HISS run on BaPdO3 (space group P63mc), (11-20) surface, 8.5 Å film finished: calculated energy band gap = 3.57 eV
r²SCAN+rVV10 run on monoclinic TiV₅ (space group C2/m) finished: N(E) within ~0.2 eV of E_F = 1.649 states/eV per atom
MS0 run on trigonal MoSSe (space group P3m1), substitutional iodine impurity at the selenium site (I_Se) (site 3 of 3), 1 of 12 replaced (remark: doubtful: it includes the strain energy of another functional's geometry) finished: substitution energy E_sub = 1.94 eV
r²SCAN+rVV10 run on tetragonal Fe₃Pt₂Ni₃ (space group P4mm), neutral interstitial hydrogen (Hᵢ), 32-atom host supercell, chemical potentials taken from the elemental phases (remark: doubtful: it includes the strain energy of another functional's geometry) finished: E_f = 0.14 eV
DFT (r2SCAN) run on tetragonal SrGaN (space group P4/nmm), (100) surface, film thickness 3.8 Å finished: nearest-neighbor distance averaged over all atoms = 2.007 Å, z_max − z_min of the slab's atomic positions = 2.222 Å, minimum nearest-neighbour distance = 1.814 Å
hybrid DFT (HSE06) run on ZnCdIn2Ga2Se4Te4 (space group C2) finished: calculated energy band gap = 1.68 eV
DFT (r2SCAN) run on GaB4P4Sb (space group Imm2) finished: cell length a = 3.412 Å, unit-cell parameter b = 3.415 Å, c = 24.74 Å
r²SCAN+SOC run on monoclinic ScBiS₂ (space group C2/c), (010) surface, film thickness 3.6 Å finished: electron affinity χ = 4.72 eV
DFT (LDA) run on tetragonal Fe₆PtPdNi₄ (space group P4mm), substitutional copper impurity at the nickel site (Cu_Ni) (site 3 of 4), Cu doping level: 12.5% (remark: doubtful: differences from other cells or methods may come from unequal k-meshes, smearings or other settings) finished: cell spin magnetic moment = 37.1 μ_B, largest local magnetic moment (spin contribution) = 2.621 μ_B
PET-OMat-S (machine-learned potential) run on TiAu2Ga (space group P4/mmm), neutral Au vacancy, 32-atom cell, from the pure elements finished: E_f = 1.05 eV
HISS run on MoCoGe, slab cut parallel to the (001) plane, with a thickness of about 14 Å, orientation given in the ordered crystal's own axes finished: WF = 4.53 eV
r²SCAN+D3(BJ) run on rhombohedral MgBi₂Te₄ (space group R3̄m), two-dimensional (2D) nanosheet, 2L finished: cleavage energy E_cl = 0.31 J/m²
BEEF-vdW run on orthorhombic Ga₄P₃As (space group P222₁), substitutional germanium impurity at the arsenic site (Ge_As), 1 of 4 replaced (remark: doubtful: it includes the strain energy of another functional's geometry) finished: substitution energy E_sub = 1.31 eV
hybrid DFT (HSE06) run on MgSc3N (space group P1), neutral Sc vacancy (site 2 of 6), 30-atom cell, from the pure elements (remark: doubtful: it includes the strain energy of another functional's geometry) finished: E_f = 3.00 eV
r²SCAN-L run on tetragonal AgBiW₂O₈ (space group I4̄), neutral interstitial lithium (Liᵢ), 24-atom simulation cell finished: calculated max. energy gap near E_F = 2.384 eV, calculated E_LUMO − E_HOMO = 0.000 eV
DFT (PBEsol) run on orthorhombic Co₂Pt (space group Pnma) finished: formation enthalpy = -0.05 eV/atom